Simulation summary

At the derived from AMSET without the carriers' screening of phonons (r2SCAN's bands fitted to HSE06's, with spin-orbit coupling), and from the phonons' Boltzmann equation (r2SCAN) level, Sr2CeO4 (Pbam) shows a peak figure of merit with electrons at 900 K for the lattice scaled from 300 K of 0.0167.
At the derived from AMSET without the carriers' screening of phonons (r2SCAN's bands fitted to HSE06's, with spin-orbit coupling), and from the phonons' Boltzmann equation (r2SCAN) level, Na2UTeO7 (Ama2) shows a peak figure of merit with electrons at 900 K for the lattice scaled from 300 K of 0.0239.
According to derived from AMSET without the carriers' screening of phonons (r2SCAN's bands fitted to HSE06's, with spin-orbit coupling), and from the phonons' Boltzmann equation (r2SCAN), cubic Sr2Si (Fm-3m) (temperature: 300) has a peak figure of merit with electrons at 900 K for the lattice scaled from 300 K of 0.451.
At the derived from AMSET without the carriers' screening of phonons (r2SCAN's bands fitted to HSE06's, with spin-orbit coupling), and from the phonons' Boltzmann equation (r2SCAN) level, ZnV2O6 (Pbcn) shows a peak figure of merit with electrons at 900 K for the lattice scaled from 300 K of 0.076.
At the derived from AMSET without the carriers' screening of phonons (r2SCAN's bands fitted to HSE06's, with spin-orbit coupling), and from the phonons' Boltzmann equation (r2SCAN) level, LaVO4 (P21/c) (temperature: 300) shows a peak figure of merit with electrons at 900 K for the lattice scaled from 300 K of 0.065.
According to derived from AMSET without the carriers' screening of phonons (r2SCAN's bands fitted to HSE06's, with spin-orbit coupling), and from the phonons' Boltzmann equation (r2SCAN), ordered MgSe0.75S0.25 (R3m) has a peak figure of merit with electrons at 900 K for the lattice scaled from 300 K of 0.068.
According to derived from AMSET without the carriers' screening of phonons (r2SCAN's bands fitted to HSE06's, with spin-orbit coupling), and from the phonons' Boltzmann equation (r2SCAN+rVV10), ordered Mg0.2Zn0.8Se (I-4) (temperature: 300) has a peak figure of merit with electrons at 900 K for the lattice scaled from 300 K of 0.108.
At the derived from AMSET without the carriers' screening of phonons (r2SCAN's bands fitted to HSE06's, with spin-orbit coupling), and from the phonons' Boltzmann equation (r2SCAN) level, Ag2InGaS4 (I-4) shows a peak figure of merit with electrons at 900 K for the lattice scaled from 300 K of 1.012.